Computed values

monoclinic NbVW₂S₇Se in Pm; r²SCAN (remark: doubtful: it includes the strain energy of another functional's geometry); formation energy -0.91 eV/atom
InAlB2Sb4 in Cm; PET-OMat-S (machine-learned potential) (remark: without LO-TO splitting); highest zone-center phonon frequency 512 cm-1
tetragonal InGa₃Te₄ in I422; GGA-PBE; highest zone-centre vibration of the computed cell 216.8 cm⁻¹
trigonal CrPtTe₂(112̄0) slab in P3̄m1, film thickness 6.2 Å; GGA-PBEsol; net magnetic moment 0.83 μB/atom